DFT results

compound; symmetry; system; functional; remark; result
β-Si3N4(10-10) with NH2 and NH coverages of 4.5 and 4.5 nm⁻²; -; "etch step (*N)2SiF2 + HF(g) → (*N)SiF3 + *NH (HF breaking the Si-N back bond; once the site has reacted with 1 HF), 1.32 nm² surface cell"; HSE06-D3(BJ)//r2SCAN+rVV10; "not checked against measurements; other bonds change too"; energy of reaction from isolated reactants to product at the most favorable site sampled -1.17 eV
gas-phase ligand exchange Ir(acac)(CO)2 + TiCl4 → IrCl(CO)2 + Ti(acac)Cl3; -; acac: acetylacetonate; PW6B95-D3(BJ)//ωB97X-D3(BJ); not checked against measurements; enthalpy change at 298 K from the separated reactants to the singlet activated complex of step 1 of 2 18.2 kJ mol⁻¹
rutile SnO2; P42/mnm; C on O's site, net spin 0 μB at charge +4 and 1 μB at charge +3, in a metastable form at charge +4 and +3; DD-r2SCAN; "it has rearranged away from the named sites; one charge is never the lowest (negative U); the same atoms are lower as another defect; an unsure charge correction; such values missed their lab check"; "E_rel (q = +4, from the q = +3 geometry) 1.42 eV; Huang–Rhys factor S for relaxation in charge state +4 from the geometry of charge state +3 38; energy of the effective phonon mode at charge +4, 1D configuration coordinate for the +4/+3 transition 33 meV; energy of the effective phonon mode at charge +3, 1D configuration coordinate for the +4/+3 transition 32 meV; emission FWHM at 0 K for hole capture in charge state +3 0.57 eV"
reaction Si3H8* → SiH3SiH2* + SiH3* on Si-terminated TaSi2(10-12) whose surface already holds 7.9 CH3O per nm²; -; surface cell area 1.53 nm²; rev-vdW-DF2; "this method missed its lab check on clean surfaces' barriers; the surface itself rearranges; the layer rearranges into a lower form than its reference; an adsorbed state may be short-lived; it may split as it lands; the layer has a lower arrangement that the search missed; counts from the reactant's rearranged layer; the top may be too high, as its layer is in a higher form than the reactant's; the search may have missed a lower arrangement of the layer; may include a further rebuilding of the surface; getting through the layer probably has a higher barrier; only an estimate, as no saddle converged"; forward barrier E_a,fwd, referenced to the adsorbed reactant 1.51 eV
Te on S's site beside a vacancy of S in the same plane in free-standing monolayer 2H-WS2; -; -; r2SCAN+rVV10; not checked against measurements; E_f^0 referenced to solid tellurium and α-sulfur 4.41 eV
indium monophosphide (InP); -; P–C complex (P_In–C_P), lowest-energy configuration for each charge state; HSE06; -; "minimum principal component of the elastic dipole tensor for q = 0 (positive = expansive) -19.4 eV; P_2 (q = 0), elastic dipole tensor eigenvalue with P_1 ≤ P_2 ≤ P_3 (positive for expansion) -17.3 eV; highest principal component of the elastic dipole tensor, P_max (charge state 0, positive for expansion of the host) -11.0 eV"
a single Cr adatom at a B step (with a triangular microfacet) of Cu(111); -; -; transition-state theory on PBEsol with r2SCAN+rVV10's prefactor; the same calculation in r2SCAN+rVV10 missed its lab check on barriers; "edge-diffusion jump rate per path along the base of the step at 25 °C 3.4e+08 s⁻¹; edge-diffusion jump rate per path along the base of the step at 100 °C 2e+09 s⁻¹; edge-diffusion jump rate per path along the base of the step at 250 °C 1.4e+10 s⁻¹; edge-diffusion jump rate per path along the base of the step at 400 °C 4.4e+10 s⁻¹"
tetragonal (P42/nmc) phase of HfO2 doped with Gd on 6.25% of cation sites, with 1.56% of the O sites vacant for charge compensation; -; 0% biaxial strain relative to the polar phase's (001) plane, lowest-energy orientation for this phase, one Hf30Gd2O63 SQS cell; r2SCAN+rVV10; the tetragonal cell is distorted, and is tetragonal only on average; "average effective coordination number of Gd 7.4; mean Gd bond length 2.349 Å; mean Hf bond length 2.125 Å; mean O bond length 2.134 Å"
Hf migration in bulk fcc Ir; -; -; PBEsol; the same calculation in r2SCAN missed its lab check; activation energy of diffusion, E_a, with any defect formation energy included 4.53 eV
polar o-Hf0.25Zr0.75O2 with 6.25% of the cations replaced by Ga and 1.56% of the O sites left vacant as compensation; -; zero external stress, single Zr23Hf7Ga2O63 SQS cell, concerted ferroelectric switching by O migration across the cation layers via Pbcm; PBEsol; not checked against measurements; "energy barrier to polarisation reversal, ΔE_b 132.0 meV per formula unit; E_reversed − E_initial (dopants fixed in place) 6.9 meV per formula unit; spontaneous polarisation along c, taken as half the switched charge 70.8 μC/cm2"
interstitial H in amorphous In-Sn-O with an In/Sn atomic ratio of 5/1; -; -; r2SCAN; "a learned potential made the glass; not checked against measurements; some of its traps are shallow in r2SCAN, and may ionise in a larger cell"; standard deviation σ across sites of the energy of H bound as O–H beside two trapped electrons with respect to hydridic H, both at charge -1 0.52 eV
the reaction Al(CH3)ClF* → AlClF* + CH3* on Al-terminated D023-ZrAl3(110); -; -; RPBE//rev-vdW-DF2; this method puts whole depositions too far uphill; reaction energy at infinite separation of the adsorbed species 0.30 eV